Calculations on hole-type charge carriers in LaBiO2Te (I4mm) with HSE06+SOC yield a Seebeck coefficient at 900 K (doping 1e+18 per cm³) of 605 μV/K, a Seebeck coefficient at 900 K (doping 1e+19 per cm³) of 571 μV/K, a Seebeck coefficient at 900 K (doping 1e+20 per cm³) of 375 μV/K and a Seebeck coefficient at 900 K (doping 1e+21 per cm³) of 178 μV/K.
With HSE06+SOC, we obtain for hole-type charge carriers in Ir6Sn5B2 (P-62m) a Seebeck coefficient at 600 K (doping 1e+18 per cm³) of 3 μV/K, a Seebeck coefficient at 600 K (doping 1e+19 per cm³) of 3 μV/K, a Seebeck coefficient at 600 K (doping 1e+20 per cm³) of 3 μV/K and a Seebeck coefficient at 600 K (doping 1e+21 per cm³) of 12 μV/K.
With DFT-r2SCAN, we obtain for α-Zn3(PO4)2 (evaluated at temperature T = 300 K) a frequency below which heat is carried in 100 nm grains (50%) of 53 cm-1 and a frequency below which heat is carried in 100 nm grains (90%) of 145 cm-1.
Calculations on CaGeO3 (I41/a) with DFT-r2SCAN yield an electron Frohlich coupling of 1.81, an electron polaron binding of 128 meV, an electron polaron mass of 0.59 m_e, a hole Frohlich coupling of 6.96 and a mean longitudinal polar phonon of 69 meV.
With DFT-r2SCAN, we obtain for BiTa7O19 (P6322) a static dielectric constant of 55.1.
Calculations on TlSe-type InGaSe2 (I4/mcm) with r²SCAN+SOC (remark: The undoped crystal's own electrons and holes change the coefficient by 10 μV/K or more up to 10²⁰ per cm³ at 300 K, up to 10²⁰ at 600 K and up to 10²⁰ at 900 K, and the second set's often at heavier doping and lower temperature too. Those values hang on the overlap, and on giving electrons and holes the same relaxation time. r2SCAN can close a real gap. HSE06 gives these bands a gap of 0.10 eV) yield a undoped Seebeck coefficient with scattering by density of states (300 K) of -58 μV/K, a undoped Seebeck coefficient with scattering by density of states (600 K) of -57 μV/K and a undoped Seebeck coefficient with scattering by density of states (900 K) of -61 μV/K.
With r²SCAN+rVV10 and r²SCAN, we obtain for BaAu2SiSe3S (P1) (remark: signs depend on the cell's orientation) a piezoelectric stress coefficient (e11) of -0.10 C/m², a piezoelectric stress coefficient (e12) of 0.13 C/m², a piezoelectric stress coefficient (e13) of -0.26 C/m², a piezoelectric stress coefficient (e14) of 0.08 C/m², a piezoelectric stress coefficient (e15) of 0.02 C/m² and a piezoelectric stress coefficient (e16) of -0.08 C/m².
Calculations on MnSnGeO6 (P42nm) with r²SCAN+U yield a vibrational free energy (50 K) of 78 meV/atom, a vibrational free energy (100 K) of 78 meV/atom, a vibrational free energy (200 K) of 72 meV/atom, a vibrational free energy (298 K) of 60 meV/atom, a vibrational free energy (600 K) of -11 meV/atom and a vibrational free energy (1000 K) of -159 meV/atom.